Calculations on Pt12Pd3Ir in P4/mmm with r2SCAN yield a per-atom electron population of the occupied Ir(5d) states of 7.9, an occupied Ir 5d band centre relative to EF of -3.31 eV, a per-atom electron population of the occupied Pd(4d) states of 9.2, an occupied Pd 4d band centre relative to EF of -2.84 eV, a per-atom electron population of the occupied Pt(5d) states of 8.9 and an occupied Pt 5d band centre relative to EF of -3.42 eV.
Calculations on Nb2CoMg2O8 in C2/c with r2SCAN+U yield an E_form of -2.79 eV/atom.
Calculations on C11H7Cl3N2O in P-1 with r2SCAN+rVV10 yield a shortest H–N distance of 1.01 Å, a shortest C–H distance of 1.08 Å, a shortest C–N distance of 1.16 Å, a shortest C–O distance of 1.22 Å, a closest C–C contact distance of 1.38 Å and a shortest C–Cl distance of 1.72 Å.
With r2SCAN, we obtain for Zr2BaAs2O in P4/mmm an unscreened Drude ħω_p of 3.29 eV, an unscreened plasma energy (minimum over polarisation directions) of 2.50 eV, a lowest-energy plasmon of 10.68 eV, a solar-weighted absorptance of an optically thick sample of 65 %, a daylight transmission at 10 nm thickness of 51 % and a spectral width of the indefinite-permittivity range of 0.00 eV.
With r2SCAN+rVV10, we obtain for Sr3AsN in Pnma an electron effective mass along b of 0.36 m₀, a conduction-band effective mass along a of 0.62 m₀ and an electron mass parallel to the c-axis of 0.82 m₀.
With r2SCAN + SOC, we obtain for AgCs3Se2 in R-3c a r²SCAN bandgap including SOC of 2.22 eV.
With r2SCAN, we obtain for Zn2Au2Ag in P4/mbm an E_form of -0.16 eV/atom.
With r2SCAN+rVV10, we obtain for C19H13N in P-1 a shortest C–H distance of 1.08 Å, a shortest C–N distance of 1.32 Å and a closest C–C contact distance of 1.37 Å.